Crystal; Case; Method; Remark; Binding energy of occupied level 31 (counted from the highest, with levels of like energy grouped) [eV]; Binding energy of occupied level 32 (counted from the highest, with levels of like energy grouped) [eV]; Binding energy of occupied level 33 (counted from the highest, with levels of like energy grouped) [eV]
gaseous Cu(nacnac)(SMe2); name: (dimethyl sulfide)(N,N'-dimethyl-2,4-pentanediiminato)copper; G0W0@ωB97X-D3(BJ)//ωB97X-D3(BJ); not checked against measurements; 23.6; 25.6; 27.2